DFT results

gas-phase dissociation InH2(OiPr)⁺ → InH2 + OiPr⁺ (rearranged) | ωB97M-V//ωB97X-D3(BJ) (remark: not checked against measurements) | dissociation energy at 0 K 0.39 eV
the gas-phase dissociation SiF2I⁺ → SiF2 + I⁺ | ωB97M-V//ωB97X-D3(BJ) (remark: not checked against measurements) | dissociation energy at 0 K 3.19 eV
gas-phase dissociation Si(nBu)Cl3⁻ → Si(nBu)Cl2 + Cl⁻ | ωB97M-V//ωB97X-D3(BJ) (remark: not checked against measurements) | dissociation energy at 0 K 1.56 eV
H⁻ + PH(SiH3) dissociation channel of isolated PH2(SiH3)⁻ | ωB97M-V//ωB97X-D3(BJ) (remark: not checked against measurements; the ion is at best metastable) | dissociation energy at 0 K 2.09 eV
gas-phase dissociation Mo(NtBu)(OH)2⁻ → Mo(NtBu)(OH) + OH⁻ | ωB97M-V//ωB97X-D3(BJ) (remark: not checked against measurements) | dissociation energy at 0 K 3.49 eV
gas-phase dissociation CoCl(tmeda)⁺ → Co(tmeda) + Cl⁺, tmeda: tetramethylethylenediamine | ωB97M-V//ωB97X-D3(BJ) (remark: not checked against measurements; a ground state's spin is unsure) | dissociation energy at 0 K 12.71 eV
gas-phase dissociation SnMe2(CF3)⁺ → SnMe2 + CF3⁺ | ωB97M-V//ωB97X-D3(BJ) (remark: not checked against measurements) | dissociation energy at 0 K 3.55 eV
formation of H⁺ and NbH3 by cleavage of the rearranged molecular ion NbH4⁺ in the gas phase | ωB97M-V//ωB97X-D3(BJ) (remark: not checked against measurements; a structure keeps a stray imaginary mode) | dissociation energy at 0 K 8.48 eV
gas-phase dissociation IrCp(CO)(PH3)⁺ → Ir(CO)(PH3)⁺ + Cp | ωB97M-V//ωB97X-D3(BJ) (remark: not checked against measurements) | dissociation energy at 0 K 4.87 eV
GeF2(OH)⁻ + F dissociation channel of isolated GeF3(OH)⁻ | ωB97M-V//ωB97X-D3(BJ) (remark: not checked against measurements) | dissociation energy at 0 K 3.02 eV
gas-phase dissociation ZrCl2(OiPr)⁻ → ZrCl(OiPr) + Cl⁻ | ωB97M-V//ωB97X-D3(BJ) (remark: not checked against measurements; a ground state's spin is unsure) | dissociation energy at 0 K 2.79 eV
gas-phase dissociation SiMe2Br2⁺ → SiMeBr2 + CH3⁺ | ωB97M-V//ωB97X-D3(BJ) (remark: not checked against measurements) | dissociation energy at 0 K 3.99 eV
gas-phase fragmentation of precursor ion [SnH2(C2H4)]⁻ (a loose complex) to product ion [SnH(C2H4)]⁻ by neutral loss of H | ωB97M-V//ωB97X-D3(BJ) (remark: not checked against measurements) | dissociation energy at 0 K 2.08 eV
formation of the I⁺ fragment ion from gaseous GeCl2I2⁺ by neutral loss of GeCl2I | ωB97M-V//ωB97X-D3(BJ) (remark: not checked against measurements) | dissociation energy at 0 K 3.06 eV
formation of the Cl⁺ fragment ion from gaseous GeHFCl2⁺ by neutral loss of GeHFCl | ωB97M-V//ωB97X-D3(BJ) (remark: not checked against measurements) | dissociation energy at 0 K 5.60 eV
IrCl⁻ + H dissociation channel of isolated IrHCl⁻ | ωB97M-V//ωB97X-D3(BJ) (remark: not checked against measurements; a ground state's spin is unsure) | dissociation energy at 0 K 3.80 eV
formation of the H⁺ fragment ion from gaseous CF3SH⁺ by neutral loss of CF3S, parent molecule: trifluoromethanethiol | ωB97M-V//ωB97X-D3(BJ) (remark: not checked against measurements) | dissociation energy at 0 K 6.67 eV
gas-phase dissociation Ni(CO)3(CNMe)⁺ → Ni(CO)2(CNMe)⁺ + CO, CNMe: methyl isocyanide | ωB97M-V//ωB97X-D3(BJ) (remark: not checked against measurements; far from the other functionals; the double hybrid and the other functionals disagree) | dissociation energy at 0 K 0.65 eV
gas-phase dissociation BCl2(OSiMe3)⁻ → BCl2 + OSiMe3⁻ | ωB97M-V//ωB97X-D3(BJ) (remark: not checked against measurements; the ion is at best metastable; a dipole-bound anion wouldn't show in this basis) | dissociation energy at 0 K 3.38 eV
gas-phase dissociation RuCp(dmpd)⁺ → RuCp⁺ + dmpd, dmpd: 2,4-dimethylpentadienyl | ωB97M-V//ωB97X-D3(BJ) (remark: not checked against measurements) | dissociation energy at 0 K 4.18 eV
gas-phase dissociation tBuOH⁺ → tBu⁺ + OH, parent molecule: tert-butanol | ωB97M-V//ωB97X-D3(BJ) (remark: not checked against measurements) | dissociation energy at 0 K 1.05 eV
dissociation of SnCl⁺ into Sn and Cl⁺ in the gas phase | ωB97M-V//ωB97X-D3(BJ) (remark: not checked against measurements; an atom's spin-orbit lowering may be too small) | dissociation energy at 0 K 9.71 eV
gas-phase dissociation YCl2(SMe)⁻ → YCl2⁻ + SMe | ωB97M-V//ωB97X-D3(BJ) (remark: not checked against measurements) | dissociation energy at 0 K 3.44 eV
the gas-phase dissociation HfCl(OH)⁻ → HfCl + OH⁻ | ωB97M-V//ωB97X-D3(BJ) (remark: not checked against measurements) | dissociation energy at 0 K 4.75 eV
O⁻ + SO2 dissociation channel of isolated SO3⁻ | ωB97M-V//ωB97X-D3(BJ) (remark: not checked against measurements) | dissociation energy at 0 K 4.16 eV
gas-phase dissociation GaMe(NMe3)⁺ → GaMe⁺ + NMe3 | ωB97M-V//ωB97X-D3(BJ) (remark: not checked against measurements) | dissociation energy at 0 K 1.86 eV
formation of the Cl⁺ fragment ion from gaseous SO2Cl⁺ by neutral loss of SO2 | ωB97M-V//ωB97X-D3(BJ) (remark: not checked against measurements) | dissociation energy at 0 K 3.50 eV
the gas-phase dissociation TeI⁻ → Te + I⁻ | ωB97M-V//ωB97X-D3(BJ) (remark: not checked against measurements) | dissociation energy at 0 K 1.12 eV
gas-phase dissociation MoCl4(NEtMe)⁻ → MoCl3(NEtMe)⁻ + Cl | ωB97M-V//ωB97X-D3(BJ) (remark: not checked against measurements; far from the other functionals) | dissociation energy at 0 K 3.66 eV
gas-phase dissociation IrCp(CO)(CNMe)⁺ → IrCp(CNMe) + CO⁺, CNMe: methyl isocyanide | ωB97M-V//ωB97X-D3(BJ) (remark: not checked against measurements; a ground state's spin is unsure) | dissociation energy at 0 K 10.59 eV
dissociation of LiBr⁺ into Li and Br⁺ in the gas phase | ωB97M-V//ωB97X-D3(BJ) (remark: not checked against measurements) | dissociation energy at 0 K 6.94 eV
formation of the Cl⁺ fragment ion from gaseous SiCl(OSiH3)⁺ by neutral loss of Si(OSiH3) | ωB97M-V//ωB97X-D3(BJ) (remark: not checked against measurements) | dissociation energy at 0 K 8.62 eV